PBE+D3(BJ) gives an ultrathin sheet of ordered MgI0.75Br1.25 (remark: doubtful: it includes the strain energy of another functional's geometry) a mixing enthalpy ΔH_mix with respect to MgI2 and MgBr2 in the same 2D structure of 9.718 meV atom⁻¹.